Calculated properties

r²SCAN predicts that InPtSi2 (space group No. 11) has a mean atomic volume of 19.0 Å^3/atom.

r²SCAN predicts that VLiN2 (space group No. 33) has a mean atomic volume of 11.2 Å^3/atom.